{"compound": "CuAlS2", "space_group": "P-4m2", "method": "HSE06", "unit cell dimension a [Å]": 3.713, "cell length c [Å]": 5.401}
{"compound": "hexagonal ZrZn₃", "space_group": "P6₃/mmc", "system": "Nb_{Zr}, 1/6 substitution", "method": "optB88-vdW", "DOS near EF (about ±0.4 eV) [states/eV per atom]": 0.405}
{"compound": "cubic Y₂FeGa₆", "space_group": "Fm3̄m", "system": "(111) surface plane, d_slab = 19.8 Å", "method": "PBEsol", "net spin moment [μB per atom]": 0.20}
{"compound": "Hf2WTiO8", "space_group": "Pm", "system": "N substituting for O (site 6 of 8), 1 in 16", "method": "HISS", "total spin magnetic moment of the cell [μ_B]": 1, "max. atomic spin moment ms [μ_B]": 0.568}